DFT results

According to PBEsol, AlAs (F-43m, No. 216) (under [111] uniaxial compressive stress) has a true compressive stress (at 12% compressive strain) of 14.2 GPa, a true compressive stress (at 14% compressive strain) of 16.1 GPa, a true compressive stress (at 16% compressive strain) of 17.6 GPa and a true compressive stress (at 18% compressive strain) of 18.7 GPa.